When Ti3Mn2Si3 in P63/mcm is calculated with r2SCAN, the shear modulus G is 88 GPa and the elastic modulus (E) is 221 GPa.
We ran r2SCAN on Sr5Ce2O8 in Cmcm and found that its shear modulus G is 34 GPa and its elastic modulus (E) is 91 GPa.